| formula | symmetry | case | experiment | method | result |
|---|---|---|---|---|---|
| c-BN | - | +3.6% shear deformation between [110] and [001] | unstrained BN (zincblende, F-43m): refractive index = 2.117 (visible range) | RS-DDH | absorption edge at α = 10 μm⁻¹ 10.80 eV; power reflection coefficient at 589 nm 11.44 %; optical constant n at 589 nm 2.022; k (589 nm) 0.000; optical constant n at 193 nm 2.177; k (193 nm) 0.000 |
| monoclinic Pb$_{3}$Te$_{2}$Br$_{2}$ | C2/m, monoclinic | -1.5% isotropic strain within the (001) plane | - | DFT (PBEsol) | absorption edge at α = 10 μm⁻¹ 1.710 eV; power reflection coefficient at 589 nm 49.47 %; optical constant n at 589 nm 5.045; k (589 nm) 1.842; optical constant n at 193 nm 1.116; k (193 nm) 1.196 |
| orthorhombic In$_{5}$GaAs$_{3}$Sb$_{3}$ | Pmm2, orthorhombic | - | - | LAK | absorption edge at α = 10 μm⁻¹ 1.793 eV; power reflection coefficient at 589 nm 36.93 %; optical constant n at 589 nm 3.904; optical constant n at 193 nm 1.005; k (193 nm) 2.265 |
| monoclinic Na$_{4}$Y$_{2}$ScInS$_{8}$ | C2/m, monoclinic | - | - | DFT (PBEsol) | absorption edge at α = 10 μm⁻¹ 2.560 eV; power reflection coefficient at 589 nm 24.33 %; optical constant n at 589 nm 2.945; k (589 nm) 0.079; optical constant n at 193 nm 2.008; k (193 nm) 1.834 |
| trigonal Cd$_{5}$Hg$_{3}$S$_{8}$ | P3m1, trigonal | 12% unlike-species pairs, P3m1 ordering | - | r2SCAN meta-GGA | absorption edge at α = 10 μm⁻¹ 2.469 eV; power reflection coefficient at 589 nm 20.86 %; optical constant n at 589 nm 2.635; k (589 nm) 0.322; optical constant n at 193 nm 2.486; k (193 nm) 1.081 |
| beta-SnS | Cmcm, orthorhombic | ε_[010] = +0.8%, uniaxial | unstrained SnS (orthorhombic): refractive index = 3.6 (single crystal, infrared, extrapolated to zero wavelength, excluding lattice and free-carrier parts, infrared reflection) | HSE06 hybrid DFT | absorption edge at α = 10 μm⁻¹ 1.756 eV; power reflection coefficient at 589 nm 46.04 %; optical constant n at 589 nm 4.936; k (589 nm) 1.164; optical constant n at 193 nm 1.425; k (193 nm) 2.046 |
| tetragonal SiS$_{2}$ | I4/mcm, tetragonal | - | - | rev-vdW-DF2 | absorption edge at α = 10 μm⁻¹ 3.969 eV; power reflection coefficient at 589 nm 16.21 %; optical constant n at 589 nm 2.348; k (589 nm) 0.000; optical constant n at 193 nm 2.771; k (193 nm) 1.590 |
| triclinic K$_{2}$H$_{4}$CoTe$_{2}$O$_{10}$ | P-1, triclinic | - | - | r2SCAN meta-GGA | absorption edge at α = 10 μm⁻¹ 1.181 eV; power reflection coefficient at 589 nm 11.66 %; optical constant n at 589 nm 1.368; k (589 nm) 0.766; optical constant n at 193 nm 1.760; k (193 nm) 0.297 |
| wurtzite GaAs | - | +1.8% shear deformation between [0001] and [1-100] | unstrained GaAs (F-43m): refractive index = 3.5 (near infrared) | v2-sregTM | absorption edge at α = 10 μm⁻¹ 2.252 eV; power reflection coefficient at 589 nm 37.30 %; optical constant n at 589 nm 4.114; k (589 nm) 0.306; optical constant n at 193 nm 1.073; k (193 nm) 2.645 |
| Na4AlGaF10 | C2/m | +5.4% shear strain between [100] and [010] | - | r2SCAN meta-GGA | absorption edge at α = 10 μm⁻¹ 7.965 eV; power reflection coefficient at 589 nm 2.092 %; optical constant n at 589 nm 1.338; k (589 nm) 0.000; optical constant n at 193 nm 1.428; k (193 nm) 0.000 |
| tetragonal Ba$_{2}$TiGeO$_{6}$ | P4/mmm, tetragonal | constrained to the Ba$_{2}$ZrGeO$_{6}$ lattice | - | DFT (PBEsol) | absorption edge at α = 10 μm⁻¹ 2.669 eV; power reflection coefficient at 589 nm 23.28 %; optical constant n at 589 nm 2.864; k (589 nm) 0.031; optical constant n at 193 nm 2.401; k (193 nm) 0.878 |
| orthorhombic Al$_{4}$CO$_{4}$ | Cmc2$_{1}$, orthorhombic | - | Al4CO4 (orthorhombic): refractive index = 1.985 (at 589 nm, least principal value) | evGW0@r2SCAN | absorption edge at α = 10 μm⁻¹ 7.142 eV; power reflection coefficient at 589 nm 6.575 %; optical constant n at 589 nm 1.690; k (589 nm) 0.000; optical constant n at 193 nm 1.980; k (193 nm) 0.002 |
| AgSbO2 | Pma2 | - | - | rev-vdW-DF2 | absorption edge at α = 10 μm⁻¹ 2.278 eV; power reflection coefficient at 589 nm 27.43 %; optical constant n at 589 nm 3.169; optical constant n at 193 nm 1.871; k (193 nm) 1.296 |
| monoclinic ZrSe$_{3}$ | P2$_{1}$/m, monoclinic | (001) biaxial strain, ε$_{∥}$ = +3%, ε$_{⊥}$ = 0 | - | r2SCAN-L | absorption edge at α = 10 μm⁻¹ 1.783 eV; power reflection coefficient at 589 nm 30.93 %; optical constant n at 589 nm 3.424; k (589 nm) 0.509; optical constant n at 193 nm 1.063; k (193 nm) 1.845 |
| rhombohedral KGaC$_{2}$O$_{6}$ | R-3, rhombohedral | - | - | r2SCAN meta-GGA | absorption edge at α = 10 μm⁻¹ 5.567 eV; power reflection coefficient at 589 nm 6.420 %; optical constant n at 589 nm 1.679; k (589 nm) 0.000; optical constant n at 193 nm 2.009; k (193 nm) 0.351 |
| Na2MnSnS4 | I-4 | - | - | DFT (PBEsol) | absorption edge at α = 10 μm⁻¹ 2.688 eV; power reflection coefficient at 589 nm 20.38 %; optical constant n at 589 nm 2.593; k (589 nm) 0.343; optical constant n at 193 nm 2.043; k (193 nm) 1.539 |
| orthorhombic Ga$_{4}$PAsSb$_{2}$ | Amm2, orthorhombic | at p = 1.5 GPa | - | r2SCAN+rVV10 | absorption edge at α = 10 μm⁻¹ 1.851 eV; power reflection coefficient at 589 nm 38.73 %; optical constant n at 589 nm 4.148; k (589 nm) 0.762; optical constant n at 193 nm 1.132; k (193 nm) 2.571 |
| orthorhombic CuAsN$_{2}$ | Fdd2, orthorhombic | ordered I-42d structure | - | r2SCAN meta-GGA | absorption edge at α = 10 μm⁻¹ 2.046 eV; power reflection coefficient at 589 nm 29.98 %; optical constant n at 589 nm 3.330; k (589 nm) 0.525; optical constant n at 193 nm 2.245; k (193 nm) 1.407 |
| tetragonal Ba$_{2}$AgLiTe$_{2}$F$_{2}$ | P-4m2, tetragonal | +2.25% shear deformation between [001] and [100] | - | r2SCAN meta-GGA | absorption edge at α = 10 μm⁻¹ 3.246 eV; power reflection coefficient at 589 nm 18.84 %; optical constant n at 589 nm 2.534; k (589 nm) 0.000; optical constant n at 193 nm 1.337; k (193 nm) 1.546 |
| monoclinic Ag$_{4}$SiCS$_{6}$ | Pm, monoclinic | - | - | HSE06 hybrid DFT | absorption edge at α = 10 μm⁻¹ 2.914 eV; power reflection coefficient at 589 nm 23.09 %; optical constant n at 589 nm 2.849; k (589 nm) 0.065; optical constant n at 193 nm 2.062; k (193 nm) 1.583 |
| trigonal TiSn$_{2}$S$_{2}$Se$_{4}$ | P3m1, trigonal | at p = 3 GPa | - | HSEsol | absorption edge at α = 10 μm⁻¹ 1.679 eV; power reflection coefficient at 589 nm 35.02 %; optical constant n at 589 nm 3.682; k (589 nm) 0.862; optical constant n at 193 nm 2.310; k (193 nm) 2.092 |
| hexagonal HgZnSSe | P6$_{3}$mc, hexagonal | - | - | HSE06 hybrid DFT | absorption edge at α = 10 μm⁻¹ 3.079 eV; power reflection coefficient at 589 nm 19.92 %; optical constant n at 589 nm 2.583; k (589 nm) 0.255; optical constant n at 193 nm 2.812; k (193 nm) 1.246 |
| tetragonal HfZr$_{3}$O$_{8}$ | I-42m, tetragonal | +1.5% isotropic strain within the (100) plane | - | r2SCAN meta-GGA | absorption edge at α = 10 μm⁻¹ 5.035 eV; power reflection coefficient at 589 nm 15.13 %; optical constant n at 589 nm 2.273; k (589 nm) 0.000; optical constant n at 193 nm 2.991; k (193 nm) 1.027 |
| monoclinic CdI$_{3}$ | C2, monoclinic | - | - | r2SCAN+rVV10 | absorption edge at α = 10 μm⁻¹ 2.503 eV; power reflection coefficient at 589 nm 20.81 %; optical constant n at 589 nm 2.677; k (589 nm) 0.004; optical constant n at 193 nm 2.066; k (193 nm) 0.925 |